Simulation summary

YTiGe (P4/nmm) by HSE (remark: without LO-TO splitting) => maximum zone-center phonon frequency (no LO-TO splitting) 280 cm⁻¹
Ta3Ge5As (C2) by HSE => volume 16.0 Å³ per atom